Computed values

Compound	Space group	System	Theory	Result
MgWO3	P-1	(211) surface	DFT (r2SCAN)	surface energy 1.4 J/m2
ZrSBr	F4̄3m	-	DFT (r2SCAN)	mean atomic volume 26 A^3/atom
BaLa₂ZnO₅	I4/mcm	-	DFT (r2SCAN)	mass per unit volume 6.74 g cm⁻³; energy relative to competing phases -18 meV per atom; cohesive energy 5.91 eV/atom
Sr₂CoO₄	I4/mmm	point defect V_O⁰	r2SCAN+U	M_tot(with vacancy) − M_tot(pristine) 2 μB